[r2SCAN+rVV10 shifted to the HSE06 gap] LiAsBr4 (C2/c): refractive index at 589 nm (along b) = 2.34, refractive index at 589 nm (along a) = 2.40, refractive index at 589 nm (perpendicular to the ab plane) = 2.57
[r2SCAN] Zr3Cu2Zn (Fd-3m): elastic constant (C11) = 156 GPa, elastic constant (C12) = 99.4 GPa, elastic constant (C44) = 47.3 GPa
[r2SCAN] CuZn2GaSe4 (R3m): states at the Fermi level = 0.25 per eV per atom
[r2SCAN] Sc2CoGa (Fm-3m): states at the Fermi level = 0.37 per eV per atom
[r2SCAN] CrFeGe2 (P21) (remark: metallic, and in good metals electrons carry most of the heat): bulk over shear modulus = 1.78, longitudinal sound speed = 5.77 km/s, transverse sound speed = 3.27 km/s, mean sound speed = 3.64 km/s, Debye temperature = 455 K, minimum lattice thermal conductivity = 1.2 W/(m K)
[r2SCAN+U] MgMn2(PO4)2 (Amm2): mean Bader basin volume (Mg) = 5.3 Å³, mean Bader basin volume (Mn) = 9.9 Å³, mean Bader basin volume (P) = 2.8 Å³, mean Bader basin volume (O) = 14.7 Å³
[GW (G0W0 from r2SCAN)] RbPbIO6 (P6_322): calculated least direct gap = 3.87 eV, quasiparticle weight at valence top = 0.74, quasiparticle weight at conduction bottom = 0.80, calculated band gap with spin-orbit coupling = 3.75 eV, calculated least direct gap with spin-orbit coupling = 3.88 eV
[r2SCAN] La3Au4Zn7 (C2/m) (remark: metallic, and in good metals electrons carry most of the heat): bulk over shear modulus = 3.17, longitudinal sound speed = 3.55 km/s, transverse sound speed = 1.67 km/s, mean sound speed = 1.88 km/s, Debye temperature = 206 K, minimum lattice thermal conductivity = 0.52 W/(m K)